DFT results

Calculations on interstitial Cl in Ru [P63/mmc] with LAK + defect scattering theory yield an average residual resistivity per at.% over crystal directions, dilute limit of 9.32 μΩ cm per at.%.
Calculations on Zn on Si's site next to interstitial O in diamond cubic Si [Fd-3m] (charge 0, atom: Zn with 1 O at 2.05 Å and 2 Si at 2.27 Å, part of the defect) with r²SCAN ΔSCF (remark: such values missed their lab check, which had only other elements; one k-point can split like atoms by about 0.3 eV) yield a ΔEB(Zn 2p) relative to Zn_Si (q = -2) of 1.62 eV, an initial-state Zn 2p binding-energy shift with respect to the Zn_Si defect with charge -2 of 0.88 eV and a Zn 2p XPS shift due to final-state effects (referenced to zinc substituting for silicon in the -2 charge state) of 0.74 eV.